First-principles data

Na₂(BF₄)F (#13) by r2SCAN -> calculated minimum direct band gap 5.91 eV
CsBaTaO₄ (#62) by HSEsol -> calculated minimum direct band gap 5.99 eV, ρ_calc 6.28 g cm⁻³
LaSbO₃ (#14) by HSE06 -> calculated minimum direct band gap 3.08 eV
LiCu₃HfS₄ (#215) by HSE06 -> calculated minimum direct band gap 3.29 eV
TlBi₂BS₅ (#11) by HSE06 -> calculated minimum direct band gap 1.98 eV
FeO (C2/c) by r2SCANh -> calculated minimum direct band gap 1.80 eV, ρ_calc 5.95 g cm⁻³; vs expt.: FeO (wüstite, Fm-3m): density = 5.7 g/cm³
NaLuO₂ (#141) by HSE06 -> calculated minimum direct band gap 5.73 eV
HfV₂Sn (#225) by r2SCAN -> calculated minimum direct band gap 1.36 eV
CsZnAlTe₃ (#20) by PBE -> calculated minimum direct band gap 1.90 eV
La₃YO₆ (#156) by r2SCAN -> calculated minimum direct band gap 4.40 eV
Rb3P7 (R3c) by HSE06 -> calculated minimum direct band gap 3.04 eV, ρ_calc 2.39 g cm⁻³, ΔE vs. competing phases 8 meV/atom
YBiUO₆ (#156) by HSE06 -> calculated minimum direct band gap 3.00 eV